DFT results

1. monoclinic Sc2Y5 (space group C2/c): DFT (r2SCAN) m(Sc) 0.52 Bohr magnetons
2. hexagonal Cr3O8Te (space group P63mc): r2SCAN+U m(Cr) 2.21 Bohr magnetons